Computed values

rev-vdW-DF2 predicts that IrH(PF3)3 adsorbed on Al/Ir-terminated IrAl(110) has a Ir-H bond length within the adsorbate of 1.90 Å.